a 5-layer stack of BN in Ab Ca Ab Bc Cb stacking (stacking listed bottom to top, anions in uppercase) was studied in optB86b-vdW (remark: not checked against measurements), where its VBM relative to the vacuum level above equals -5.765 eV and its conduction band edge with respect to the vacuum level above the slab equals -1.698 eV.
AbA-BcB-AbA-CaC-AcA-stacked 5-layer WSe$_2$ (stacking listed bottom to top, anions in uppercase) was studied in rev-vdW-DF2 with spin-orbit coupling (remark: not checked against measurements), where its vacuum-aligned VBM at Γ (upper-side vacuum) equals -4.970 eV, its layer-projected weight of the valence band maximum (VBM) on layer 1 from the bottom equals 11 %, its layer-projected weight of the valence band maximum (VBM) on layer 2 from the bottom equals 44 %, its layer-projected weight of the valence band maximum (VBM) on layer 3 from the bottom equals 34 %, its layer-projected weight of the valence band maximum (VBM) on layer 4 from the bottom equals 10 % and its layer-projected weight of the valence band maximum (VBM) on layer 5 from the bottom equals 1 %.
Within rev-vdW-DF2, a parallel bilayer of InSe in AbbA BccB stacking (at +4% biaxial strain, sites lettered from the bottom, anions in capitals) (remark: not checked against measurements) is found to have a VBM relative to the vacuum level above of -5.693 eV and a conduction band edge with respect to the vacuum level above the slab of -5.312 eV.
3-layer MoSe$_2$ with AbA CaC AcA stacking (stacking listed bottom to top, anions in uppercase) was studied in r2SCAN+rVV10 (remark: not checked against measurements), where its vacuum-aligned VBM at Γ (upper-side vacuum) equals -5.270 eV, its layer-projected weight of the valence band maximum (VBM) on layer 1 from the bottom equals 26 %, its layer-projected weight of the valence band maximum (VBM) on layer 2 from the bottom equals 57 %, its layer-projected weight of the valence band maximum (VBM) on layer 3 from the bottom equals 17 %, its CBM energy at 0.56 of the distance from Γ to K, referenced to the top-surface vacuum level equals -4.079 eV and its proportion of the conduction-band-edge state localised in layer 1 from the bottom equals 17 %.